Relaxed structures from a DFT study of an adatom of Te on free-standing monolayer 2H-WSe2

They can include metastable forms and reference structures, such as a clean host or a free molecule. Learned potentials proposed many of the starting structures, and made any amorphous part.

A slab (Se162TeW81, charge -1, net moment 1 μB), relaxed in r2SCAN+rVV10:
244
Lattice="29.6926 0 0 -14.8463 25.7145 0 0 0 19" pbc="T T F"
Se 0 1.903 6.524
Se 3.298 1.904 6.531
Se 6.599 1.904 6.541
Se 19.793 1.904 6.545
Se 23.093 1.906 6.535
Se 26.392 1.907 6.522
Se -1.649 4.761 6.539
Se 1.648 4.763 6.539
Se 4.947 4.764 6.542
Se 8.248 4.762 6.549
Se 21.445 4.764 6.545
Se 24.745 4.766 6.538
Se -3.298 7.622 6.549
Se 0 7.622 6.549
Se 13.196 13.334 6.549
Se 11.545 16.191 6.542
Se 14.848 16.19 6.541
Se 18.149 16.19 6.547
Se -9.894 19.048 6.546
Se 6.595 19.047 6.549
Se 9.896 19.049 6.539
Se 13.196 19.049 6.531
Se 16.501 19.047 6.533
Se -11.551 21.907 6.539
Se -8.247 21.902 6.546
Se 4.947 21.902 6.549
Se 8.249 21.904 6.539
Se 11.549 21.906 6.524
Se 14.85 21.908 6.518
Se -13.198 24.758 6.518
Se -9.894 24.759 6.533
Se -6.596 24.759 6.547
Se 6.595 24.759 6.538
Se 9.895 24.762 6.522
Se 13.203 24.758 6.51
Se 9.898 1.903 6.55
Se 13.197 1.903 6.555
Se 16.495 1.903 6.553
Se 11.547 4.761 6.554
Se 14.846 4.761 6.555
Se 18.145 4.762 6.552
Se 3.297 7.622 6.55
Se 6.597 7.621 6.552
Se 9.896 7.62 6.554
Se 13.196 7.619 6.555
Se 16.496 7.62 6.555
Se 19.796 7.621 6.553
Se 23.096 7.622 6.551
Se -4.947 10.479 6.557
Se -1.649 10.479 6.558
Se 1.648 10.479 6.558
Se 4.947 10.478 6.557
Se 8.246 10.478 6.555
Se 11.546 10.477 6.554
Se 14.847 10.477 6.554
Se 18.147 10.477 6.555
Se 21.447 10.478 6.556
Se -6.595 13.335 6.559
Se -3.298 13.335 6.563
Se 0 13.335 6.563
Se 3.297 13.335 6.561
Se 6.596 13.334 6.557
Se 9.895 13.334 6.552
Se 16.498 13.334 6.55
Se 19.798 13.334 6.555
Se -8.244 16.191 6.555
Se -4.946 16.19 6.562
Se -1.649 16.19 6.565
Se 1.648 16.19 6.563
Se 4.946 16.19 6.558
Se 8.245 16.191 6.55
Se -6.595 19.046 6.555
Se -3.297 19.046 6.562
Se -0.001 19.046 6.562
Se 3.297 19.046 6.558
Se -4.947 21.902 6.555
Se -1.649 21.902 6.559
Se 1.648 21.902 6.557
Se -3.298 24.759 6.555
Se -0.001 24.759 6.556
Se 3.297 24.76 6.551
W 6.595 -0.002 8.204
W 9.896 -0.002 8.215
W 13.196 -0.002 8.22
W 16.497 -0.001 8.218
W 19.798 -0.002 8.209
W 23.095 -0.002 8.195
W 28.043 2.848 8.194
W 1.646 2.852 8.196
W 4.946 2.855 8.201
W 8.246 2.856 8.211
W 11.546 2.856 8.217
W 14.846 2.856 8.219
W 18.147 2.856 8.214
W 21.446 2.856 8.205
W 24.746 2.857 8.196
W -3.298 5.712 8.206
W 0 5.713 8.207
W 3.296 5.712 8.208
W 6.595 5.713 8.212
W 9.896 5.714 8.217
W 13.196 5.714 8.219
W 16.497 5.714 8.218
W 19.797 5.714 8.214
W 23.097 5.713 8.209
W -4.947 8.571 8.217
W -1.649 8.571 8.217
W 1.648 8.571 8.217
W 4.947 8.571 8.218
W 8.246 8.572 8.218
W 11.546 8.572 8.219
W 14.846 8.572 8.219
W 18.147 8.572 8.219
W 21.446 8.572 8.218
W -6.597 11.429 8.223
W -3.298 11.429 8.225
W 0 11.429 8.225
W 3.298 11.429 8.223
W 6.597 11.429 8.221
W 9.897 11.43 8.218
W 13.196 11.431 8.217
W 16.496 11.43 8.217
W 19.796 11.43 8.22
W -8.247 14.287 8.221
W -4.948 14.286 8.226
W -1.649 14.286 8.229
W 1.649 14.286 8.228
W 4.948 14.287 8.223
W 8.247 14.288 8.217
W 11.547 14.289 8.212
W 14.847 14.289 8.211
W 18.146 14.288 8.215
W -9.897 17.146 8.214
W -6.598 17.143 8.222
W -3.299 17.143 8.228
W 0 17.143 8.229
W 3.299 17.143 8.225
W 6.598 17.145 8.217
W 9.898 17.147 8.208
W 13.197 17.147 8.201
W 16.496 17.147 8.204
W -11.55 20.001 8.203
W -8.248 20.001 8.214
W -4.949 20 8.222
W -1.649 19.999 8.226
W 1.65 20 8.224
W 4.95 20 8.217
W 8.249 20.001 8.206
W 11.549 20.006 8.196
W 14.85 20.008 8.187
W -9.9 22.859 8.203
W -6.6 22.856 8.214
W -3.3 22.856 8.221
W 0 22.856 8.223
W 3.301 22.856 8.217
W 6.601 22.858 8.206
W 9.906 22.862 8.194
W 13.206 22.86 8.187
W 16.482 22.866 8.197
W -14.843 25.705 8.187
W -11.552 25.708 8.187
W 11.553 25.711 8.172
Se -0.003 1.887 9.863
Se 3.292 1.894 9.86
Se 6.59 1.902 9.869
Se 9.892 1.904 9.879
Se 13.196 1.904 9.883
Se 16.499 1.904 9.881
Se 19.802 1.903 9.874
Se 23.102 1.9 9.862
Se 26.397 1.89 9.858
Se -1.649 4.747 9.866
Se 1.645 4.75 9.868
Se 4.943 4.754 9.872
Se 8.243 4.759 9.877
Se 11.545 4.761 9.882
Se 14.847 4.761 9.883
Se 18.149 4.76 9.88
Se 21.45 4.757 9.874
Se 24.749 4.753 9.87
Se -3.297 7.61 9.878
Se -0.001 7.611 9.879
Se 3.297 7.612 9.879
Se 6.596 7.615 9.88
Se 9.896 7.618 9.882
Se 13.196 7.619 9.883
Se 16.497 7.619 9.883
Se 19.797 7.617 9.881
Se 23.097 7.613 9.879
Se -4.948 10.472 9.886
Se -1.649 10.471 9.887
Se 1.65 10.471 9.887
Se 4.949 10.473 9.885
Se 8.248 10.476 9.884
Se 11.547 10.479 9.882
Se 14.846 10.479 9.882
Se 18.145 10.478 9.883
Se 21.445 10.475 9.885
Se -6.6 13.333 9.888
Se -3.3 13.332 9.892
Se 0.001 13.331 9.892
Se 3.301 13.333 9.89
Se 6.601 13.335 9.885
Se 9.9 13.338 9.88
Se 13.197 13.34 9.877
Se 16.494 13.339 9.879
Se 19.793 13.336 9.883
Se -8.252 16.194 9.884
Se -4.951 16.192 9.891
Se -1.65 16.191 9.894
Se 1.652 16.191 9.892
Se 4.953 16.193 9.887
Se 8.253 16.197 9.879
Se 11.551 16.2 9.872
Se 14.845 16.2 9.869
Se 18.141 16.198 9.876
Se -3.301 19.049 9.891
Se 0.001 19.049 9.892
Se -9.905 19.054 9.875
Se -6.603 19.051 9.884
Se 3.304 19.05 9.887
Se 6.605 19.053 9.879
Se 9.906 19.057 9.868
Se 13.203 19.06 9.86
Se 16.488 19.058 9.865
Se -11.56 21.913 9.865
Se -8.257 21.908 9.875
Se -4.954 21.907 9.884
Se -1.65 21.907 9.888
Se 1.653 21.907 9.886
Se 4.957 21.908 9.878
Se 8.262 21.912 9.866
Se 11.561 21.916 9.863
Se 14.836 21.917 9.875
Se 13.221 24.748 9.878
Se -13.213 24.765 9.875
Se -9.911 24.764 9.865
Se -6.607 24.763 9.876
Se -3.303 24.763 9.883
Se 0.001 24.763 9.885
Se 3.306 24.763 9.879
Se 6.609 24.763 9.87
Se 9.912 24.766 9.858
Te 14.005 24.297 12.49

A slab (Se72TeW36, charge -2), relaxed in rev-vdW-DF2:
109
Lattice="19.8263 0 0 -9.9132 17.1701 0 0 0 19" pbc="T T F"
Se -0.015 1.898 6.505
Se 3.285 1.909 6.497
Se 6.591 1.915 6.498
Se 9.898 1.915 6.498
Se 13.205 1.915 6.497
Se 16.511 1.909 6.497
Se -1.663 4.771 6.503
Se 1.633 4.771 6.503
Se 4.938 4.778 6.498
Se 8.244 4.779 6.498
Se 11.552 4.779 6.498
Se 14.859 4.778 6.497
Se -3.318 7.64 6.503
Se -0.015 7.639 6.502
Se 3.288 7.64 6.502
Se 6.592 7.643 6.498
Se 9.898 7.643 6.498
Se 13.204 7.643 6.498
Se -4.976 10.509 6.503
Se -1.668 10.502 6.502
Se 1.638 10.502 6.502
Se 4.946 10.509 6.503
Se 8.25 10.509 6.497
Se 11.546 10.509 6.497
Se -6.64 13.372 6.506
Se -3.328 13.363 6.503
Se -0.015 13.362 6.503
Se 3.298 13.363 6.503
Se 6.61 13.372 6.505
Se 9.898 13.379 6.484
Se -8.29 16.217 6.484
Se -4.981 16.224 6.497
Se -1.669 16.222 6.498
Se 1.639 16.221 6.497
Se 4.95 16.225 6.497
Se 8.259 16.217 6.483
W 6.592 0.007 8.175
W 9.898 0.006 8.178
W 13.204 0.007 8.175
W 1.638 2.861 8.181
W 4.939 2.869 8.175
W 8.245 2.87 8.176
W 11.551 2.87 8.176
W 14.857 2.87 8.175
W 18.158 2.861 8.181
W -0.015 5.732 8.182
W 3.286 5.73 8.18
W 6.591 5.733 8.178
W 9.898 5.733 8.176
W 13.205 5.733 8.178
W 16.51 5.73 8.18
W -1.666 8.595 8.183
W 1.636 8.594 8.183
W 4.942 8.597 8.18
W 8.246 8.596 8.175
W 11.551 8.596 8.175
W 14.855 8.597 8.18
W -3.319 11.455 8.182
W -0.015 11.454 8.183
W 3.289 11.455 8.182
W 6.603 11.459 8.181
W 9.898 11.481 8.168
W 13.194 11.459 8.181
W -4.979 14.323 8.181
W -1.671 14.315 8.18
W 1.641 14.316 8.18
W 4.95 14.323 8.181
W 8.275 14.334 8.19
W 11.521 14.334 8.191
W 9.898 17.146 8.19
W -6.645 17.166 8.168
W 6.615 17.166 8.167
Se -0.015 1.895 9.866
Se 3.284 1.9 9.859
Se 6.59 1.914 9.855
Se 9.898 1.916 9.857
Se 13.206 1.915 9.855
Se 16.512 1.9 9.859
Se -1.665 4.769 9.861
Se 1.635 4.769 9.861
Se 4.939 4.774 9.859
Se 8.246 4.778 9.857
Se 11.55 4.778 9.857
Se 14.857 4.774 9.859
Se -3.321 7.639 9.86
Se -0.015 7.639 9.864
Se 3.291 7.639 9.86
Se 6.596 7.644 9.859
Se 9.898 7.644 9.855
Se 13.2 7.644 9.859
Se -4.979 10.508 9.861
Se -1.668 10.502 9.864
Se 1.638 10.502 9.864
Se 4.949 10.508 9.861
Se 8.258 10.514 9.859
Se 11.539 10.514 9.86
Se -6.642 13.373 9.866
Se -3.328 13.366 9.861
Se -0.015 13.365 9.86
Se 3.299 13.366 9.861
Se 6.612 13.374 9.866
Se 9.898 13.404 9.929
Se -8.311 16.205 9.929
Se -4.988 16.229 9.86
Se -1.672 16.225 9.859
Se 1.642 16.225 9.859
Se 4.958 16.229 9.859
Se 8.282 16.204 9.929
Te 9.897 15.272 12.517

A slab (Se162TeW81, charge -2), relaxed in r2SCAN+rVV10:
244
Lattice="29.6926 0 0 -14.8463 25.7145 0 0 0 19" pbc="T T F"
Se 13.197 24.762 6.399
Se 3.3 1.905 6.539
Se 6.596 1.901 6.547
Se 9.896 1.901 6.55
Se 16.497 1.901 6.55
Se 19.797 1.901 6.547
Se 23.092 1.905 6.54
Se -1.65 4.744 6.545
Se 1.642 4.758 6.539
Se 4.945 4.761 6.546
Se 8.244 4.759 6.549
Se 18.149 4.76 6.55
Se 21.449 4.761 6.547
Se 24.752 4.758 6.539
Se -3.297 7.614 6.548
Se -0.003 7.614 6.548
Se 3.295 7.616 6.549
Se 6.595 7.619 6.549
Se 19.798 7.62 6.549
Se 23.099 7.616 6.549
Se -4.947 10.475 6.55
Se -1.65 10.475 6.55
Se 1.648 10.475 6.55
Se 11.545 16.194 6.55
Se 14.848 16.194 6.549
Se 13.197 19.045 6.542
Se 9.897 19.056 6.543
Se 16.497 19.056 6.542
Se -11.563 21.914 6.547
Se 8.264 21.914 6.548
Se -9.905 24.756 6.541
Se 6.606 24.757 6.541
Se 0 1.877 6.555
Se 13.197 1.901 6.551
Se 26.392 1.876 6.556
Se 11.546 4.76 6.551
Se 14.847 4.76 6.551
Se 9.896 7.619 6.551
Se 13.197 7.619 6.551
Se 16.498 7.619 6.551
Se 4.946 10.477 6.55
Se 8.246 10.478 6.551
Se 11.546 10.478 6.552
Se 14.847 10.478 6.552
Se 18.148 10.478 6.551
Se 21.448 10.477 6.55
Se -6.597 13.335 6.551
Se -3.299 13.334 6.551
Se -0.001 13.334 6.551
Se 3.298 13.335 6.551
Se 6.597 13.336 6.552
Se 9.896 13.337 6.551
Se 13.197 13.338 6.551
Se 16.498 13.337 6.551
Se 19.797 13.336 6.551
Se -8.248 16.194 6.552
Se -4.949 16.192 6.552
Se -1.65 16.191 6.552
Se 1.65 16.192 6.552
Se 4.949 16.194 6.552
Se 8.249 16.196 6.552
Se 18.145 16.196 6.552
Se -6.6 19.049 6.552
Se -3.3 19.047 6.553
Se 0.001 19.047 6.553
Se 3.301 19.049 6.552
Se -9.901 19.053 6.551
Se 6.602 19.053 6.552
Se -8.254 21.905 6.551
Se -4.951 21.904 6.552
Se -1.65 21.903 6.552
Se 1.652 21.904 6.552
Se 4.955 21.905 6.551
Se 11.572 21.918 6.558
Se 14.822 21.918 6.558
Se -13.221 24.776 6.557
Se -6.604 24.759 6.55
Se -3.301 24.759 6.551
Se 0.001 24.759 6.551
Se 3.305 24.759 6.551
Se 9.921 24.776 6.557
W 3.31 0.013 8.207
W 23.082 0.014 8.208
W 28.043 2.844 8.209
W 1.667 2.861 8.206
W 4.946 2.855 8.209
W 8.246 2.854 8.212
W 11.546 2.854 8.214
W 14.847 2.854 8.214
W 18.147 2.854 8.213
W 21.447 2.856 8.209
W 24.726 2.862 8.207
W -3.295 5.706 8.21
W -0.005 5.706 8.21
W 3.289 5.709 8.21
W 6.594 5.714 8.212
W 9.895 5.713 8.214
W 13.197 5.713 8.214
W 16.498 5.713 8.214
W 19.799 5.714 8.212
W 23.105 5.709 8.21
W -4.945 8.57 8.213
W -1.65 8.57 8.213
W 1.646 8.57 8.212
W 4.945 8.571 8.213
W 8.245 8.572 8.214
W 11.546 8.572 8.215
W 14.847 8.572 8.215
W 18.148 8.572 8.214
W 21.449 8.571 8.213
W -6.596 11.429 8.215
W -3.298 11.429 8.215
W -0.001 11.428 8.215
W 3.296 11.429 8.215
W 6.596 11.43 8.215
W 9.895 11.431 8.215
W 13.197 11.431 8.215
W 16.498 11.431 8.215
W 19.798 11.43 8.215
W -8.246 14.288 8.216
W -4.947 14.287 8.216
W -1.65 14.286 8.216
W 1.648 14.287 8.216
W 4.947 14.288 8.216
W 8.246 14.289 8.215
W 11.545 14.289 8.215
W 14.848 14.289 8.215
W 18.147 14.289 8.215
W -9.897 17.147 8.215
W -6.598 17.144 8.217
W -3.299 17.143 8.217
W 0 17.143 8.217
W 3.299 17.144 8.217
W 6.598 17.147 8.216
W 13.197 17.146 8.212
W 9.897 17.154 8.213
W 16.497 17.154 8.213
W -11.552 20.008 8.214
W -8.25 20.001 8.215
W -4.95 19.999 8.217
W -1.65 19.999 8.217
W 1.65 19.999 8.217
W 4.95 20.001 8.216
W 8.253 20.008 8.214
W 11.553 19.983 8.209
W 14.841 19.982 8.209
W -9.907 22.857 8.213
W -6.602 22.855 8.215
W -3.3 22.854 8.216
W 0.001 22.854 8.216
W 3.303 22.855 8.215
W 6.608 22.857 8.213
W 9.91 22.864 8.211
W 16.484 22.864 8.211
W 13.197 22.985 8.205
W -8.258 25.708 8.211
W -4.951 25.711 8.214
W -1.65 25.711 8.215
W 1.652 25.711 8.214
W 4.959 25.708 8.212
W 11.658 25.651 8.203
W 14.737 25.652 8.203
Se 0.001 1.876 9.869
Se 3.297 1.904 9.876
Se 6.592 1.902 9.875
Se 9.894 1.902 9.877
Se 13.197 1.902 9.878
Se 16.499 1.902 9.878
Se 19.801 1.902 9.875
Se 23.096 1.905 9.877
Se 26.392 1.876 9.869
Se -1.65 4.74 9.877
Se 1.641 4.753 9.879
Se 4.943 4.759 9.874
Se 8.243 4.759 9.876
Se 11.545 4.76 9.877
Se 14.848 4.76 9.877
Se 18.151 4.759 9.876
Se 21.45 4.759 9.875
Se 24.753 4.753 9.88
Se -3.296 7.611 9.876
Se -0.003 7.611 9.876
Se 3.294 7.612 9.875
Se 6.594 7.618 9.877
Se 9.895 7.618 9.878
Se 13.197 7.619 9.878
Se 16.498 7.618 9.878
Se 19.8 7.618 9.877
Se 23.099 7.613 9.875
Se -4.946 10.473 9.878
Se -1.65 10.473 9.878
Se 1.647 10.473 9.878
Se 4.945 10.475 9.878
Se 8.246 10.477 9.879
Se 11.546 10.478 9.879
Se 14.847 10.478 9.878
Se 18.148 10.477 9.879
Se 21.448 10.475 9.878
Se -6.597 13.334 9.88
Se -3.299 13.332 9.88
Se -0.001 13.332 9.88
Se 3.298 13.334 9.88
Se 6.597 13.336 9.88
Se 9.896 13.337 9.879
Se 13.197 13.339 9.878
Se 16.497 13.337 9.879
Se 19.796 13.336 9.879
Se -8.249 16.194 9.88
Se -4.949 16.191 9.881
Se -1.65 16.19 9.881
Se 1.65 16.191 9.881
Se 4.95 16.194 9.88
Se 8.251 16.198 9.878
Se 11.547 16.197 9.878
Se 14.846 16.197 9.877
Se 18.143 16.198 9.878
Se -6.601 19.049 9.881
Se -3.3 19.048 9.881
Se 0.001 19.048 9.881
Se 3.302 19.049 9.881
Se 13.197 19.049 9.879
Se -9.903 19.055 9.879
Se 6.604 19.055 9.879
Se 9.901 19.06 9.883
Se 16.492 19.06 9.883
Se -11.567 21.916 9.879
Se -8.257 21.907 9.878
Se -4.953 21.905 9.88
Se -1.65 21.904 9.881
Se 1.653 21.905 9.88
Se 4.958 21.907 9.879
Se 8.268 21.916 9.88
Se 11.573 21.919 9.871
Se 14.82 21.919 9.871
Se -13.222 24.778 9.87
Se -9.91 24.76 9.881
Se -6.607 24.761 9.877
Se -3.301 24.76 9.879
Se 0.002 24.76 9.879
Se 3.307 24.761 9.877
Se 6.611 24.76 9.882
Se 9.923 24.778 9.87
Se 13.199 24.763 10.007
Te 13.227 24.768 12.601
